First-principles data

In$_4$Te$_2$Se$_3$ (C2/m, monoclinic) / Eliashberg theory (on r2SCAN's linear response, with PBEsol's spin-orbit correction) / Sommerfeld coefficient γ (r2SCAN, SOC-corrected where applicable): 8.92 mJ/(mol K²) / anisotropic Migdal–Eliashberg critical temperature T$_c$ (r²SCAN, SOC-corrected where applicable): 1.5 K / electron-phonon interaction constant λ: 0.58 / isotropic Eliashberg T$_c$: 1.4 K / London magnetic penetration depth of the defect-free crystal (r2SCAN plus any SOC correction): 70 nm / ξ$_{clean}$ (r²SCAN, incl. spin-orbit coupling correction, if any): 437 nm
InSc$_2$Se (P6$_3$/mmc, hexagonal) / r2SCAN with the coupling to phonons / Sommerfeld coefficient γ (r2SCAN, SOC-corrected where applicable): 10.88 mJ/(mol K²)
Ca2AgGa3 (Cm) / r2SCAN with the coupling to phonons / Sommerfeld coefficient γ (r2SCAN, SOC-corrected where applicable): 9.31 mJ/(mol K²)
CsCl-type InLa (Pm$\bar{3}$m, cubic) / r2SCAN with the coupling to phonons / Sommerfeld coefficient γ (r2SCAN, SOC-corrected where applicable): 2.45 mJ/(mol K²)
NiMoB$_2$ (Pnma, orthorhombic) / r2SCAN with the coupling to phonons / Sommerfeld coefficient γ (r2SCAN, SOC-corrected where applicable): 2.48 mJ/(mol K²)
Al$_3$Ga$_2$Ti$_3$ (Pmmm, orthorhombic) / r2SCAN with the coupling to phonons / Sommerfeld coefficient γ (r2SCAN, SOC-corrected where applicable): 9.95 mJ/(mol K²)
Sc$_5$Sb$_4$Te (Immm, orthorhombic) / Eliashberg theory (on r2SCAN's linear response, with PBEsol's spin-orbit correction) / Sommerfeld coefficient γ (r2SCAN, SOC-corrected where applicable): 7.05 mJ/(mol K²) / anisotropic Migdal–Eliashberg critical temperature T$_c$ (r²SCAN, SOC-corrected where applicable): 0.0 K / electron-phonon interaction constant λ: 0.14 / isotropic Eliashberg T$_c$: 0.0 K / product λ⟨ω²⟩ of EPC constant and mean square phonon frequency in r2SCAN, with any SOC correction: 66 meV² / logarithmic moment ω$_{log}$ of the Eliashberg spectral function at the r2SCAN level, after any spin-orbit correction: 18.7 meV
Sc$_4$CO (Imma, orthorhombic) / r2SCAN with the coupling to phonons / Sommerfeld coefficient γ (r2SCAN, SOC-corrected where applicable): 12.45 mJ/(mol K²)
Ta$_4$Ba$_3$O$_{12}$ (Im$\bar{3}$m, cubic) / Eliashberg theory (on r2SCAN's linear response, with PBEsol's spin-orbit correction) / Sommerfeld coefficient γ (r2SCAN, SOC-corrected where applicable): 10.02 mJ/(mol K²) / anisotropic Migdal–Eliashberg critical temperature T$_c$ (r²SCAN, SOC-corrected where applicable): 0.0 K / electron-phonon interaction constant λ: 0.21 / T$_c$ from the isotropic Eliashberg equations using r2SCAN with any SOC correction applied: 0.0 K / product λ⟨ω²⟩ of EPC constant and mean square phonon frequency in r2SCAN, with any SOC correction: 498 meV² / ω$_{log}$: 37.6 meV
W$_5$Ta$_2$ (R$\bar{3}$m, rhombohedral) / Eliashberg theory (on r2SCAN's linear response, with PBEsol's spin-orbit correction) / Sommerfeld coefficient γ (r2SCAN, SOC-corrected where applicable): 6.58 mJ/(mol K²) / anisotropic Migdal–Eliashberg critical temperature T$_c$ (r²SCAN, SOC-corrected where applicable): 0.0 K / electron-phonon interaction constant λ: 0.16 / isotropic Eliashberg T$_c$: 0.0 K / product λ⟨ω²⟩ of EPC constant and mean square phonon frequency in r2SCAN, with any SOC correction: 61 meV² / logarithmic moment ω$_{log}$ of the Eliashberg spectral function at the r2SCAN level, after any spin-orbit correction: 17.7 meV
In$_7$Ni$_2$La$_3$ (Cmmm, orthorhombic) / r2SCAN with the coupling to phonons / Sommerfeld coefficient γ (r2SCAN, SOC-corrected where applicable): 25.55 mJ/(mol K²)
Ir$_3$Sc$_5$ (P6$_3$/mcm, hexagonal) / Eliashberg theory (on r2SCAN's linear response, with PBEsol's spin-orbit correction) / Sommerfeld coefficient γ (r2SCAN, SOC-corrected where applicable): 18.17 mJ/(mol K²) / anisotropic Migdal–Eliashberg critical temperature T$_c$ (r²SCAN, SOC-corrected where applicable): 0.9 K / electron-phonon interaction constant λ: 0.54 / T$_c$ from the isotropic Eliashberg equations using r2SCAN with any SOC correction applied: 0.9 K / London magnetic penetration depth of the defect-free crystal (r2SCAN plus any SOC correction): 136 nm / ξ$_{clean}$ (r²SCAN, incl. spin-orbit coupling correction, if any): 184 nm